compound, system, functional, remark, result
amorphous SiO2 with 4.1 OH per nm², "tricarbonyl(2,3-dimethylbutadiene)ruthenium adsorbed on a full inhibitor layer of acetic acid (bound by AcOH + OH* → C2H3O2* + H2O; 3.4 per nm²), less one molecule per cell,, 1.45 nm² cell", transition-state theory on rev-vdW-DF2//r2SCAN+rVV10, not checked against measurements; one patch of a glass that a learned potential made; the slab has a lower form; with estimated vibrations, log10 of the molecular desorption rate constant in s⁻¹ at 150 °C 12.0
"Ru (0001), bare", "tetrakis(dimethylamido)hafnium adsorbed on a full inhibitor layer of aniline (bound by aniline → C6H6N* + ½ H2; 1.9 per nm²), 1.57 nm² cell", transition-state theory on rev-vdW-DF2//r2SCAN+rVV10, not checked against measurements; with estimated vibrations, log10 of the molecular desorption rate constant in s⁻¹ at 150 °C 12.0
"Co native oxide surface model: wurtzite CoO(0001), 5.7 OH/nm², all bridging", "bis(ethylcyclopentadienyl)ruthenium adsorbed on a full inhibitor layer of butanethiol (bound by BuSH + OH* → C4H9S* + H2O; 5.7 per nm²), less one molecule per cell,, 1.40 nm² cell", transition-state theory on optB88-vdW//r2SCAN+rVV10, not checked against measurements; this method nearly closes the oxide's gap; with estimated vibrations, log10 of the molecular desorption rate constant in s⁻¹ at 150 °C 10.0; log10 of the molecular desorption rate constant in s⁻¹ at 250 °C 11.6; log10 of the molecular desorption rate constant in s⁻¹ at 350 °C 12.6
W(110) with a (2×1) overlayer of 0.5 ML O in threefold hollow sites, "H2 adsorbed, 1.13 nm² cell", transition-state theory on rev-vdW-DF2//r2SCAN+rVV10, not checked against measurements, log10 of the molecular desorption rate constant in s⁻¹ at 150 °C 11.8; log10 of the molecular desorption rate constant in s⁻¹ at 250 °C 11.8; log10 of the molecular desorption rate constant in s⁻¹ at 350 °C 11.7; log10 of the molecular desorption rate constant in s⁻¹ at 450 °C 11.7
amorphous Al2O3 with 7.2 OH per nm², "MoCl5 adsorbed on a full inhibitor layer of CF3COOH (bound by CF3COOH + OH* → C2O2F3* + H2O; 3.6 per nm²), 1.11 nm² cell", transition-state theory on r2SCAN+rVV10, not checked against measurements; one patch of a glass that a learned potential made; the slab has a lower form; with estimated vibrations, log10 of the molecular desorption rate constant in s⁻¹ at 250 °C 12.0
amorphous Si3N4 with 4.3 NH2 and 4.3 NH per 100 Å² of surface, "tricarbonyl(trimethylenemethane)ruthenium adsorbed on a full inhibitor layer of benzenethiol (bound by PhSH + NH2* → C6H5S* + NH3; 3.4 per nm²), 1.16 nm² cell", transition-state theory on ωB97M-V//r2SCAN+rVV10, not checked against measurements; one patch of a glass that a learned potential made; the slab has a lower form; with estimated vibrations, log10 of the molecular desorption rate constant in s⁻¹ at 150 °C 11.9; log10 of the molecular desorption rate constant in s⁻¹ at 250 °C 13.0
2×1-reconstructed Si(100) with both atoms of each dimer terminated by one H apiece, "(tert-butyl)phosphine adsorbed, 1.18 nm² cell", transition-state theory on HSE06-D3(BJ)//r2SCAN+rVV10, not checked against measurements, log10 of the molecular desorption rate constant in s⁻¹ at 150 °C 12.1; log10 of the molecular desorption rate constant in s⁻¹ at 250 °C 12.9
"Cu (111), bare", "bis(ethylcyclopentadienyl)ruthenium adsorbed on a full inhibitor layer of methanesulfonic acid (bound by MeSO3H → CH3SO3* + ½ H2; 5.4 per nm²), 1.48 nm² cell", transition-state theory on rev-vdW-DF2//r2SCAN+rVV10, not checked against measurements; the reference layer relaxed to a lower form; with estimated vibrations, log10 of the molecular desorption rate constant in s⁻¹ at 150 °C 12.6
TiN(100) (clean surface), "tetrakis(dimethylamido)hafnium adsorbed on a full inhibitor layer of aniline (bound by aniline → C6H6N* + ½ H2; 4.5 per nm²), less one molecule per cell,, 1.78 nm² cell", transition-state theory on optB88-vdW//r2SCAN+rVV10, not checked against measurements; with estimated vibrations, log10 of the molecular desorption rate constant in s⁻¹ at 150 °C 9.8; log10 of the molecular desorption rate constant in s⁻¹ at 250 °C 11.6; log10 of the molecular desorption rate constant in s⁻¹ at 350 °C 12.8
amorphous HfO2 surface bearing 6.7 OH groups per nm², "HfI4 adsorbed on a full inhibitor layer of (dimethylamino)trimethylsilane (bound by SiMe3(NMe2) + H* → SiC3H9* + C2H7N; 2.5 per nm²), 1.19 nm² cell", transition-state theory on rev-vdW-DF2//r2SCAN+rVV10, not checked against measurements; one patch of a glass that a learned potential made; with estimated vibrations, log10 of the molecular desorption rate constant in s⁻¹ at 150 °C 12.3
"Mo (110), bare", "bis(tert-butylimido)bis(dimethylamido)molybdenum adsorbed on a full inhibitor layer of ethanol (bound by EtOH → C2H5O* + ½ H2; 5.9 per nm²), less one molecule per cell,, 1.54 nm² cell", transition-state theory on r2SCAN+rVV10, not checked against measurements; the reference layer relaxed to a lower form; with estimated vibrations, log10 of the molecular desorption rate constant in s⁻¹ at 150 °C 11.9
amorphous MoO3 with 4.1 OH per nm² (a model of molybdenum's native oxide), "tetrakis(tert-butoxo)hafnium adsorbed, 1.46 nm² cell", transition-state theory on HSE06-D3(BJ)//r2SCAN+rVV10, not checked against measurements; one patch of a glass that a learned potential made, log10 of the molecular desorption rate constant in s⁻¹ at 150 °C 11.5